Calculated properties

With RPBE on rescaled rev-vdW-DF2 geometries, we obtain for Pt substituting for one Si atom in the top layer of Si/Ti-terminated TiSi(210) (lattice parameters b < c < a) (remark: the same calculation in rev-vdW-DF2 missed its lab check on pure metals) a substitution energy (Pt taken from solid Pt, Si returned to solid Si) of 0.42 eV and a segregation energy (from the like site 5.0 Å deep, negative if this site is favored) of 0.06 eV.